Relaxed structures from a DFT study of interstitial S at the 1/2⟨110⟩ edge dislocation in Ag (Fm-3m)

They can include metastable forms and reference structures, such as a clean host or a free molecule. Learned potentials proposed many of the starting structures, and made any amorphous part.

The defect in the dipole's cell (Ag744S), relaxed in PBEsol with the first 500 atoms held:
745
Lattice="44.7243 0 0 0.0742 28.0606 2.4825 0 0 9.93" pbc="T T T"
Ag 2.851 1.278 0.74
Ag 5.831 1.37 0.713
Ag 8.823 1.406 0.7
Ag 11.834 1.407 0.698
Ag 14.84 1.382 0.706
Ag 21.371 8.113 0.733
Ag 35.686 0.871 0.828
Ag 38.652 0.923 0.821
Ag 41.619 1.02 0.801
Ag 44.594 1.149 0.772
Ag 2.205 8.219 0.763
Ag 18.615 8.267 0.823
Ag 4.942 8.344 0.886
Ag 15.89 8.344 0.969
Ag 7.666 8.354 1.034
Ag 10.408 8.318 1.119
Ag 13.159 8.323 1.093
Ag 7.291 3.689 1.427
Ag 10.323 3.689 1.405
Ag 13.361 3.683 1.412
Ag 16.388 3.652 1.448
Ag 1.283 3.509 1.516
Ag 4.277 3.631 1.471
Ag 28.517 10.221 1.529
Ag 31.339 10.193 1.513
Ag 34.165 10.188 1.512
Ag 36.99 10.206 1.524
Ag 39.812 10.262 1.542
Ag 34.188 3.17 1.587
Ag 37.128 3.201 1.586
Ag 40.073 3.27 1.574
Ag 43.03 3.377 1.551
Ag 25.702 10.288 1.553
Ag 22.903 10.407 1.585
Ag 42.62 10.367 1.566
Ag 0.684 10.513 1.605
Ag 20.121 10.562 1.635
Ag 39.712 17.345 1.584
Ag 3.462 10.659 1.667
Ag 6.243 10.733 1.748
Ag 17.342 10.686 1.708
Ag 42.49 17.479 1.653
Ag 0.55 17.631 1.697
Ag 3.353 17.748 1.724
Ag 6.171 17.817 1.743
Ag 14.646 17.824 1.748
Ag 9.02 10.729 1.817
Ag 11.79 10.718 1.832
Ag 14.562 10.723 1.789
Ag 8.997 17.844 1.758
Ag 11.822 17.844 1.761
Ag 8.808 5.973 2.09
Ag 11.844 5.965 2.076
Ag 14.892 5.957 2.115
Ag 17.975 5.896 2.209
Ag 5.738 5.956 2.161
Ag 41.464 5.625 2.344
Ag 44.409 5.737 2.311
Ag 21.005 5.773 2.288
Ag 2.676 5.865 2.253
Ag 32.761 12.556 2.338
Ag 38.246 19.675 2.345
Ag 29.819 5.511 2.363
Ag 32.726 5.492 2.366
Ag 35.631 5.503 2.367
Ag 38.542 5.545 2.361
Ag 35.565 12.558 2.35
Ag 38.371 12.588 2.378
Ag 41.173 12.672 2.41
Ag 43.964 12.809 2.443
Ag 7.437 27.154 2.445
Ag 10.408 27.176 2.444
Ag 13.383 27.163 2.445
Ag 2.026 12.96 2.481
Ag 18.78 12.996 2.5
Ag 4.818 13.067 2.527
Ag 40.976 19.775 2.482
Ag 40.269 26.726 2.541
Ag 43.249 26.849 2.509
Ag 1.503 26.981 2.479
Ag 4.472 27.089 2.455
Ag 7.614 13.105 2.576
Ag 10.404 13.104 2.605
Ag 13.193 13.098 2.594
Ag 15.985 13.076 2.55
Ag 43.745 19.926 2.555
Ag 1.839 20.052 2.575
Ag 4.688 20.14 2.578
Ag 7.549 20.188 2.581
Ag 10.413 20.203 2.584
Ag 13.275 20.193 2.583
Ag 37.287 26.649 2.564
Ag 1.36 1.215 3.238
Ag 4.34 1.331 3.207
Ag 7.325 1.394 3.187
Ag 10.328 1.41 3.181
Ag 13.339 1.399 3.183
Ag 31.307 7.837 3.17
Ag 34.17 7.833 3.171
Ag 25.595 7.933 3.179
Ag 28.447 7.867 3.174
Ag 37.033 7.854 3.174
Ag 39.893 7.911 3.177
Ag 22.768 8.042 3.195
Ag 42.737 8.008 3.181
Ag 0.821 8.142 3.21
Ag 34.161 14.929 3.153
Ag 36.953 14.933 3.188
Ag 39.749 14.986 3.238
Ag 37.169 0.891 3.308
Ag 40.134 0.966 3.295
Ag 43.105 1.082 3.269
Ag 19.987 8.192 3.252
Ag 3.578 8.291 3.299
Ag 42.539 15.107 3.282
Ag 0.601 15.26 3.319
Ag 17.251 8.322 3.375
Ag 6.304 8.363 3.445
Ag 3.395 15.386 3.351
Ag 6.198 15.457 3.383
Ag 9.004 15.478 3.409
Ag 11.808 15.476 3.415
Ag 14.612 15.46 3.395
Ag 0.195 22.325 3.434
Ag 3.134 22.431 3.405
Ag 6.052 22.502 3.391
Ag 8.961 22.537 3.387
Ag 11.866 22.54 3.388
Ag 14.527 8.338 3.522
Ag 41.941 22.197 3.485
Ag 9.034 8.334 3.572
Ag 11.785 8.315 3.603
Ag 38.895 22.092 3.571
Ag 5.781 3.67 3.93
Ag 8.806 3.692 3.894
Ag 11.843 3.686 3.887
Ag 14.876 3.675 3.91
Ag 41.549 3.32 4.047
Ag 44.516 3.442 4.017
Ag 2.778 3.575 3.977
Ag 17.894 3.609 3.955
Ag 27.108 10.249 4.022
Ag 29.928 10.204 4.002
Ag 32.752 10.188 3.993
Ag 35.578 10.193 3.999
Ag 38.402 10.228 4.015
Ag 24.3 10.341 4.05
Ag 41.218 10.309 4.035
Ag 38.321 17.31 4.025
Ag 35.658 3.181 4.069
Ag 38.599 3.23 4.064
Ag 44.016 10.436 4.065
Ag 21.511 10.482 4.09
Ag 2.073 10.59 4.115
Ag 41.101 17.405 4.104
Ag 18.733 10.634 4.151
Ag 4.852 10.708 4.189
Ag 15.952 10.715 4.233
Ag 43.88 17.557 4.16
Ag 1.949 17.695 4.195
Ag 4.76 17.789 4.216
Ag 7.584 17.835 4.234
Ag 10.41 17.846 4.244
Ag 13.234 17.837 4.239
Ag 43.327 24.556 4.23
Ag 1.575 24.684 4.197
Ag 4.529 24.784 4.176
Ag 7.472 24.844 4.168
Ag 10.412 24.866 4.168
Ag 13.353 24.854 4.169
Ag 7.633 10.738 4.27
Ag 10.406 10.721 4.314
Ag 13.175 10.72 4.3
Ag 37.328 24.352 4.319
Ag 40.337 24.427 4.273
Ag 16.433 5.937 4.64
Ag 7.278 5.972 4.6
Ag 10.327 5.968 4.559
Ag 13.363 5.963 4.571
Ag 19.499 5.839 4.736
Ag 4.199 5.92 4.693
Ag 31.273 5.498 4.847
Ag 34.178 5.494 4.849
Ag 37.086 5.52 4.848
Ag 40.001 5.581 4.837
Ag 22.495 5.708 4.795
Ag 42.932 5.678 4.812
Ag 1.173 5.801 4.769
Ag 31.359 12.56 4.825
Ag 34.163 12.555 4.823
Ag 36.968 12.568 4.845
Ag 36.885 19.673 4.752
Ag 39.773 12.623 4.877
Ag 42.57 12.736 4.909
Ag 0.633 12.886 4.944
Ag 39.609 19.711 4.902
Ag 2.988 27.04 4.948
Ag 5.954 27.127 4.931
Ag 14.869 27.143 4.93
Ag 8.922 27.17 4.926
Ag 11.896 27.174 4.927
Ag 3.421 13.022 4.986
Ag 17.383 13.045 5.007
Ag 6.216 13.094 5.035
Ag 42.354 19.851 5.01
Ag 38.779 26.68 5.037
Ag 41.759 26.784 5.008
Ag 44.739 26.916 4.976
Ag 9.01 13.107 5.078
Ag 11.798 13.101 5.087
Ag 14.588 13.092 5.058
Ag 0.425 19.994 5.052
Ag 3.261 20.101 5.06
Ag 6.118 20.168 5.062
Ag 8.981 20.199 5.065
Ag 11.844 20.201 5.067
Ag 35.556 14.927 5.65
Ag 44.594 1.149 5.736
Ag 2.851 1.278 5.705
Ag 5.831 1.37 5.678
Ag 8.823 1.406 5.665
Ag 11.834 1.407 5.663
Ag 14.84 1.382 5.671
Ag 29.877 7.848 5.654
Ag 32.739 7.832 5.652
Ag 35.602 7.84 5.655
Ag 27.019 7.895 5.659
Ag 38.464 7.878 5.658
Ag 24.177 7.982 5.667
Ag 41.318 7.954 5.66
Ag 21.371 8.113 5.698
Ag 44.147 8.07 5.673
Ag 2.206 8.219 5.728
Ag 38.352 14.95 5.695
Ag 41.145 15.039 5.744
Ag 35.686 0.87 5.793
Ag 38.651 0.923 5.786
Ag 41.619 1.02 5.766
Ag 18.615 8.267 5.788
Ag 43.932 15.184 5.784
Ag 1.997 15.329 5.818
Ag 4.796 15.429 5.849
Ag 4.942 8.344 5.851
Ag 15.89 8.344 5.934
Ag 16.013 15.44 5.86
Ag 7.601 15.472 5.88
Ag 10.407 15.479 5.898
Ag 13.21 15.471 5.89
Ag 43.437 22.262 5.939
Ag 1.668 22.382 5.9
Ag 4.594 22.471 5.879
Ag 7.507 22.523 5.871
Ag 10.414 22.542 5.87
Ag 13.32 22.531 5.872
Ag 7.666 8.354 5.999
Ag 40.428 22.137 6.005
Ag 10.408 8.318 6.084
Ag 13.159 8.323 6.058
Ag 37.353 22.067 6.1
Ag 4.277 3.631 6.436
Ag 7.291 3.689 6.392
Ag 10.324 3.689 6.37
Ag 13.361 3.683 6.378
Ag 16.388 3.652 6.413
Ag 40.073 3.27 6.54
Ag 43.03 3.377 6.516
Ag 1.283 3.509 6.481
Ag 28.517 10.221 6.494
Ag 31.34 10.193 6.478
Ag 34.165 10.188 6.477
Ag 36.99 10.206 6.489
Ag 25.702 10.289 6.518
Ag 39.812 10.262 6.507
Ag 42.62 10.367 6.531
Ag 36.931 17.296 6.466
Ag 39.712 17.345 6.549
Ag 34.188 3.17 6.552
Ag 37.128 3.201 6.55
Ag 22.903 10.407 6.55
Ag 0.684 10.512 6.57
Ag 20.121 10.562 6.6
Ag 3.462 10.659 6.632
Ag 42.49 17.479 6.618
Ag 8.942 24.859 6.65
Ag 6.243 10.733 6.713
Ag 17.343 10.687 6.673
Ag 0.55 17.631 6.662
Ag 3.353 17.748 6.689
Ag 6.171 17.817 6.708
Ag 8.997 17.844 6.723
Ag 11.822 17.844 6.725
Ag 14.646 17.824 6.713
Ag 41.834 24.489 6.733
Ag 0.092 24.622 6.695
Ag 3.054 24.738 6.667
Ag 6.001 24.819 6.653
Ag 11.883 24.864 6.651
Ag 9.02 10.73 6.781
Ag 11.79 10.718 6.797
Ag 14.563 10.723 6.754
Ag 38.835 24.379 6.779
Ag 11.843 5.965 7.041
Ag 5.738 5.956 7.126
Ag 8.807 5.973 7.055
Ag 14.893 5.957 7.08
Ag 2.676 5.865 7.218
Ag 17.974 5.896 7.174
Ag 29.819 5.511 7.328
Ag 32.726 5.492 7.331
Ag 35.631 5.503 7.332
Ag 38.542 5.546 7.326
Ag 41.464 5.625 7.309
Ag 44.409 5.737 7.276
Ag 21.005 5.773 7.252
Ag 32.761 12.556 7.303
Ag 35.565 12.558 7.314
Ag 38.371 12.589 7.343
Ag 38.246 19.675 7.31
Ag 41.173 12.673 7.375
Ag 43.964 12.809 7.408
Ag 2.026 12.96 7.446
Ag 40.976 19.775 7.447
Ag 1.503 26.981 7.444
Ag 4.472 27.089 7.42
Ag 7.437 27.154 7.41
Ag 10.408 27.176 7.409
Ag 13.383 27.163 7.411
Ag 18.78 12.996 7.465
Ag 4.818 13.067 7.492
Ag 7.614 13.105 7.541
Ag 15.985 13.076 7.515
Ag 43.745 19.926 7.52
Ag 1.839 20.052 7.54
Ag 4.688 20.14 7.543
Ag 7.549 20.188 7.546
Ag 10.413 20.203 7.549
Ag 13.275 20.193 7.548
Ag 37.287 26.649 7.529
Ag 40.269 26.726 7.506
Ag 43.249 26.849 7.474
Ag 10.404 13.104 7.57
Ag 13.192 13.098 7.559
Ag 10.327 1.41 8.146
Ag 13.339 1.398 8.148
Ag 31.307 7.837 8.135
Ag 34.17 7.833 8.136
Ag 25.595 7.933 8.144
Ag 28.447 7.867 8.139
Ag 37.033 7.854 8.139
Ag 39.893 7.911 8.141
Ag 42.737 8.008 8.146
Ag 34.161 14.929 8.118
Ag 43.105 1.082 8.234
Ag 1.36 1.215 8.203
Ag 4.34 1.331 8.172
Ag 7.325 1.394 8.152
Ag 22.768 8.043 8.16
Ag 0.821 8.142 8.175
Ag 19.987 8.192 8.217
Ag 36.954 14.932 8.153
Ag 39.749 14.986 8.203
Ag 42.539 15.107 8.247
Ag 37.169 0.891 8.273
Ag 40.134 0.966 8.26
Ag 3.578 8.291 8.264
Ag 17.251 8.322 8.34
Ag 0.601 15.26 8.284
Ag 3.395 15.386 8.316
Ag 6.198 15.457 8.348
Ag 6.304 8.363 8.41
Ag 9.004 15.478 8.374
Ag 11.808 15.476 8.38
Ag 14.612 15.46 8.36
Ag 41.941 22.198 8.45
Ag 0.196 22.325 8.399
Ag 3.134 22.43 8.37
Ag 6.052 22.502 8.356
Ag 8.961 22.537 8.352
Ag 11.866 22.54 8.353
Ag 9.034 8.333 8.537
Ag 14.527 8.338 8.487
Ag 38.895 22.092 8.536
Ag 11.785 8.315 8.568
Ag 2.778 3.575 8.942
Ag 17.894 3.609 8.92
Ag 5.782 3.67 8.895
Ag 8.805 3.692 8.86
Ag 11.843 3.686 8.852
Ag 14.877 3.675 8.874
Ag 35.658 3.181 9.034
Ag 38.599 3.23 9.029
Ag 41.55 3.319 9.012
Ag 44.516 3.442 8.982
Ag 27.108 10.249 8.987
Ag 29.928 10.204 8.967
Ag 32.752 10.188 8.958
Ag 35.578 10.193 8.964
Ag 38.402 10.228 8.98
Ag 24.3 10.341 9.015
Ag 41.218 10.309 9
Ag 44.016 10.436 9.03
Ag 38.321 17.309 8.989
Ag 21.51 10.483 9.055
Ag 2.073 10.59 9.08
Ag 18.732 10.634 9.116
Ag 41.101 17.405 9.068
Ag 43.88 17.557 9.124
Ag 4.529 24.783 9.141
Ag 7.472 24.844 9.133
Ag 10.413 24.866 9.133
Ag 13.353 24.854 9.134
Ag 4.852 10.708 9.154
Ag 7.633 10.737 9.235
Ag 15.952 10.715 9.198
Ag 1.949 17.695 9.159
Ag 4.761 17.789 9.18
Ag 7.584 17.835 9.198
Ag 10.41 17.847 9.208
Ag 13.234 17.837 9.203
Ag 40.337 24.427 9.238
Ag 43.327 24.556 9.195
Ag 1.575 24.684 9.162
Ag 10.405 10.721 9.279
Ag 13.175 10.721 9.265
Ag 37.328 24.352 9.284
Ag 10.328 5.968 9.524
Ag 13.363 5.963 9.535
Ag 16.434 5.937 9.606
Ag 7.278 5.973 9.566
Ag 1.173 5.801 9.734
Ag 19.5 5.839 9.701
Ag 4.199 5.92 9.658
Ag 36.885 19.673 9.716
Ag 31.273 5.498 9.812
Ag 34.178 5.494 9.814
Ag 37.086 5.52 9.813
Ag 40.001 5.581 9.802
Ag 22.495 5.708 9.76
Ag 42.932 5.678 9.777
Ag 31.36 12.56 9.79
Ag 34.163 12.555 9.788
Ag 36.968 12.568 9.81
Ag 39.773 12.623 9.842
Ag 42.57 12.736 9.874
Ag 0.633 12.886 9.909
Ag 39.609 19.711 9.866
Ag 44.739 26.916 9.94
Ag 2.988 27.04 9.912
Ag 5.954 27.127 9.895
Ag 14.869 27.143 9.894
Ag 8.921 27.17 9.89
Ag 11.896 27.174 9.892
Ag 3.421 13.022 9.951
Ag 17.383 13.045 9.972
Ag 6.216 13.094 10
Ag 9.01 13.106 10.043
Ag 14.588 13.092 10.023
Ag 42.354 19.851 9.974
Ag 0.425 19.994 10.016
Ag 3.261 20.101 10.024
Ag 6.118 20.168 10.026
Ag 8.981 20.199 10.029
Ag 11.844 20.201 10.031
Ag 38.779 26.68 10.001
Ag 41.759 26.784 9.972
Ag 11.798 13.101 10.052
Ag 29.877 7.848 10.619
Ag 32.739 7.832 10.617
Ag 35.602 7.84 10.62
Ag 27.019 7.895 10.624
Ag 38.464 7.878 10.623
Ag 24.177 7.982 10.632
Ag 41.318 7.954 10.625
Ag 44.147 8.07 10.638
Ag 35.557 14.928 10.613
Ag 38.352 14.95 10.66
Ag 41.145 15.039 10.708
Ag 43.932 15.184 10.748
Ag 1.997 15.329 10.782
Ag 4.796 15.429 10.813
Ag 16.014 15.439 10.824
Ag 7.601 15.472 10.844
Ag 4.595 22.471 10.843
Ag 7.507 22.523 10.835
Ag 10.414 22.542 10.834
Ag 13.32 22.531 10.836
Ag 10.406 15.479 10.862
Ag 13.21 15.471 10.854
Ag 43.437 22.262 10.903
Ag 1.668 22.382 10.864
Ag 40.428 22.137 10.969
Ag 37.354 22.067 11.065
Ag 36.93 17.296 11.43
Ag 3.054 24.739 11.631
Ag 6.002 24.819 11.617
Ag 8.943 24.859 11.614
Ag 11.883 24.864 11.615
Ag 38.835 24.379 11.743
Ag 41.834 24.489 11.697
Ag 0.092 24.622 11.659
Ag 20.819 1.191 0.74
Ag 17.829 1.315 0.721
Ag 26.771 0.943 0.793
Ag 29.756 0.902 0.816
Ag 32.724 0.874 0.827
Ag 23.802 1.055 0.767
Ag 22.388 3.416 1.529
Ag 19.399 3.551 1.49
Ag 28.302 3.22 1.572
Ag 31.25 3.186 1.581
Ag 25.355 3.296 1.555
Ag 25.82 17.362 1.591
Ag 23.038 17.501 1.636
Ag 20.251 17.65 1.674
Ag 17.453 17.759 1.708
Ag 30.007 19.719 2.23
Ag 32.774 19.702 2.193
Ag 35.522 19.676 2.223
Ag 23.974 5.651 2.33
Ag 26.904 5.564 2.352
Ag 27.155 12.607 2.386
Ag 29.958 12.566 2.353
Ag 24.356 12.701 2.421
Ag 27.272 19.666 2.356
Ag 24.517 19.807 2.443
Ag 16.35 27.12 2.448
Ag 21.567 12.848 2.456
Ag 21.737 19.936 2.508
Ag 18.929 20.067 2.532
Ag 25.296 26.742 2.493
Ag 22.309 26.892 2.462
Ag 19.32 27.027 2.453
Ag 16.108 20.151 2.557
Ag 34.313 26.639 2.585
Ag 28.334 26.697 2.551
Ag 31.323 26.651 2.573
S 25.535 22.65 2.651
Ag 22.309 1.125 3.24
Ag 19.319 1.265 3.216
Ag 16.332 1.359 3.195
Ag 28.583 14.944 3.191
Ag 31.375 14.928 3.156
Ag 25.785 15.002 3.242
Ag 28.261 0.914 3.286
Ag 31.247 0.894 3.312
Ag 34.214 0.877 3.315
Ag 25.293 0.993 3.262
Ag 22.995 15.136 3.281
Ag 20.207 15.29 3.315
Ag 17.412 15.402 3.354
Ag 23.251 22.191 3.423
Ag 20.485 22.362 3.362
Ag 14.755 22.517 3.384
Ag 17.632 22.458 3.373
Ag 30.002 22.072 3.747
Ag 32.885 22.06 3.717
Ag 35.851 22.054 3.654
Ag 32.774 17.301 3.934
Ag 23.876 3.349 4.028
Ag 26.83 3.251 4.049
Ag 20.897 3.484 3.995
Ag 27.222 17.308 4.033
Ag 30.004 17.301 3.959
Ag 35.545 17.293 3.955
Ag 29.773 3.196 4.061
Ag 32.723 3.182 4.069
Ag 24.426 17.423 4.09
Ag 21.648 17.584 4.145
Ag 27.28 21.917 4.062
Ag 18.854 17.716 4.172
Ag 16.048 17.796 4.209
Ag 22.163 24.634 4.184
Ag 19.213 24.737 4.176
Ag 16.28 24.814 4.169
Ag 28.396 24.417 4.348
Ag 25.22 24.511 4.313
Ag 31.374 24.386 4.374
Ag 34.35 24.355 4.364
Ag 31.415 19.696 4.687
Ag 34.16 19.687 4.681
Ag 28.362 5.535 4.84
Ag 25.442 5.602 4.826
Ag 28.678 19.65 4.794
Ag 25.754 12.645 4.886
Ag 28.556 12.582 4.85
Ag 22.961 12.771 4.92
Ag 25.891 19.658 4.894
Ag 20.798 26.977 4.946
Ag 17.829 27.084 4.935
Ag 20.173 12.926 4.958
Ag 23.154 19.878 4.997
Ag 20.344 20.016 5.001
Ag 17.525 20.117 5.028
Ag 26.824 26.7 5.001
Ag 23.792 26.834 4.964
Ag 14.69 20.173 5.052
Ag 35.809 26.643 5.061
Ag 29.843 26.687 5.053
Ag 32.829 26.656 5.072
Ag 32.767 14.925 5.633
Ag 23.809 1.036 5.729
Ag 20.817 1.192 5.71
Ag 17.827 1.317 5.687
Ag 29.979 14.93 5.655
Ag 27.184 14.962 5.702
Ag 24.39 15.065 5.743
Ag 26.773 0.933 5.751
Ag 29.74 0.885 5.779
Ag 32.729 0.879 5.798
Ag 21.603 15.214 5.781
Ag 18.81 15.353 5.814
Ag 21.949 22.301 5.837
Ag 19.071 22.415 5.853
Ag 16.196 22.492 5.861
Ag 25.137 22.145 5.999
Ag 31.412 22.063 6.236
Ag 34.353 22.054 6.176
Ag 31.387 17.306 6.425
Ag 34.157 17.298 6.421
Ag 28.542 22.06 6.382
Ag 28.299 3.215 6.535
Ag 31.243 3.179 6.546
Ag 25.355 3.288 6.52
Ag 22.394 3.409 6.491
Ag 19.398 3.552 6.457
Ag 28.615 17.299 6.479
Ag 25.823 17.345 6.56
Ag 23.042 17.501 6.606
Ag 20.251 17.651 6.636
Ag 17.452 17.761 6.672
Ag 26.808 24.337 6.735
Ag 23.681 24.525 6.657
Ag 20.694 24.676 6.665
Ag 14.815 24.84 6.653
Ag 17.747 24.779 6.653
Ag 35.84 24.348 6.829
Ag 29.888 24.401 6.85
Ag 32.859 24.366 6.858
Ag 30.041 19.693 7.222
Ag 32.788 19.696 7.158
Ag 35.528 19.675 7.191
Ag 23.974 5.649 7.293
Ag 26.903 5.562 7.316
Ag 29.959 12.563 7.319
Ag 27.279 19.684 7.29
Ag 27.156 12.605 7.351
Ag 24.357 12.7 7.384
Ag 21.567 12.844 7.419
Ag 24.542 19.797 7.434
Ag 25.314 26.728 7.432
Ag 22.3 26.89 7.435
Ag 19.314 27.03 7.422
Ag 16.348 27.12 7.414
Ag 21.734 19.933 7.463
Ag 18.933 20.07 7.497
Ag 16.109 20.151 7.522
Ag 28.307 26.658 7.492
Ag 34.318 26.642 7.553
Ag 31.334 26.665 7.55
Ag 31.373 14.93 8.122
Ag 28.258 0.912 8.249
Ag 25.289 0.987 8.229
Ag 22.317 1.115 8.196
Ag 19.323 1.258 8.179
Ag 16.335 1.357 8.16
Ag 28.585 14.939 8.16
Ag 25.788 14.994 8.209
Ag 22.994 15.124 8.244
Ag 23.36 22.214 8.181
Ag 31.23 0.874 8.268
Ag 34.21 0.872 8.28
Ag 20.205 15.283 8.278
Ag 17.411 15.401 8.318
Ag 20.506 22.353 8.321
Ag 14.754 22.516 8.349
Ag 17.634 22.458 8.339
Ag 26.794 22.092 8.581
Ag 35.844 22.054 8.623
Ag 32.858 22.058 8.689
Ag 29.905 22.067 8.777
Ag 30 17.309 8.931
Ag 32.771 17.304 8.901
Ag 35.544 17.293 8.92
Ag 26.829 3.25 9.013
Ag 29.774 3.196 9.024
Ag 32.717 3.174 9.03
Ag 23.875 3.349 8.99
Ag 20.899 3.482 8.956
Ag 27.226 17.312 8.988
Ag 24.429 17.402 9.055
Ag 21.64 17.562 9.099
Ag 18.85 17.711 9.136
Ag 25.228 24.444 9.121
Ag 22.198 24.589 9.139
Ag 19.222 24.729 9.138
Ag 16.284 24.812 9.135
Ag 16.046 17.795 9.175
Ag 28.321 24.356 9.246
Ag 31.358 24.375 9.34
Ag 34.344 24.351 9.33
Ag 34.155 19.688 9.645
Ag 28.638 19.707 9.723
Ag 31.404 19.698 9.661
Ag 28.361 5.535 9.804
Ag 25.441 5.603 9.789
Ag 28.556 12.583 9.818
Ag 25.922 19.664 9.846
Ag 25.755 12.645 9.853
Ag 22.962 12.769 9.886
Ag 20.174 12.924 9.924
Ag 23.116 19.824 9.905
Ag 26.804 26.706 9.934
Ag 23.817 26.8 9.914
Ag 20.811 26.959 9.906
Ag 17.832 27.079 9.899
Ag 20.333 20.005 9.968
Ag 17.519 20.114 9.991
Ag 14.688 20.173 10.017
Ag 29.804 26.647 10.002
Ag 32.822 26.647 10.035
Ag 35.807 26.641 10.027
Ag 24.714 22.046 10.43
Ag 29.979 14.936 10.62
Ag 32.767 14.93 10.599
Ag 27.183 14.971 10.668
Ag 24.391 15.062 10.712
Ag 21.603 15.21 10.745
Ag 18.812 15.351 10.78
Ag 21.931 22.278 10.784
Ag 19.069 22.411 10.812
Ag 16.194 22.492 10.826
Ag 34.348 22.054 11.137
Ag 28.364 22.075 11.184
Ag 31.383 22.066 11.186
Ag 28.611 17.313 11.434
Ag 31.382 17.316 11.394
Ag 34.154 17.3 11.386
Ag 23.653 24.527 11.61
Ag 26.872 24.506 11.638
Ag 20.701 24.667 11.62
Ag 14.817 24.84 11.616
Ag 17.754 24.777 11.618
Ag 35.837 24.347 11.792
Ag 29.84 24.368 11.797
Ag 32.846 24.36 11.819
